DFT results

Compound	System	Method	Remark	Result
wurtzite gallium(III) nitride	substitutional zinc impurity at the gallium site adjacent to beryllium in an interstitial position (Zn(Ga)–Be(i)), charge +1, atom: N with 1 Be at 1.66 Å, 3 Ga at 1.99 to 2.04 Å and 1 Zn at 2.16 Å, 1.7 Å from the defect	DFT-r2SCAN	-	Bader charge of N (ground state) -1.84 e; change in the Bader charge of N (from the perfect crystal) -0.23 e
(0001) face of beta-Si3N4 bearing 6.0 NH2 and 6.0 NH species per square nanometre	N atom (in C4H12N2Si; bonded to 2 C and Si; accepting an H bond from N; one of 2 alike) of the adsorbed product of the step N-SiH(NMe2)2* + H → N-Si(NMe2)2* + H2 (earlier: SiH(NMe2)3 binds at N-H and loses NMe2 as HNMe2), coverage 0.67 × 10¹⁴ cm⁻²	r²SCAN on r²SCAN+rVV10 geometries	the product may have lower forms	Bader charge of N (ground state) -1.56 e; Bader charge of N (with the core hole, counting its charge) -1.35 e; adsorbate's gain of Bader electrons with the core hole (which overstates the charge transfer) 0.15; range of the initial-state N 1s shifts over the like atoms (highest less lowest) 0.06 eV